With r2SCAN+rVV10, we obtain for La8As4Se3S in R-3m an intraband plasma frequency of 3.96 eV, an rms Fermi velocity ⟨v_F²⟩^(1/2) of 6.73 ×10⁵ m/s and an interconnect figure of merit ρλ of 21.9 ×10⁻¹⁶ Ω m².
Calculations on C13H11NNiO6 in P-1 with r2SCAN+rVV10 yield a H–O nearest-neighbor distance of 0.96 Å, a H–C nearest-neighbor distance of 1.08 Å, a C–O nearest-neighbor distance of 1.26 Å, a N–C nearest-neighbor distance of 1.33 Å, a dNN(C–C) of 1.38 Å and a Ni–O nearest-neighbor distance of 2.03 Å.